1. La₃CoO₆ (space group Cmc2₁), (110) slab, top layer O, then La, O and Co: r²SCAN+U local magnetic moment of the topmost Co atoms 2.79 μ_B
2. L12 Ni₃In, (110) slab, top layer a half-occupied layer of Ni, then NiIn: r2SCAN local magnetic moment of the topmost Ni atoms 0.58 μ_B
3. LiUN₂ (space group I4₁/amd), (001) slab, top layer N, then LiU: r2SCAN local magnetic moment of the topmost U atoms 0.91 μ_B
4. CrO₂ (space group Pnma), (100) slab, top layer O, then Cr: r2SCAN local magnetic moment of the topmost Cr atoms 1.59 μ_B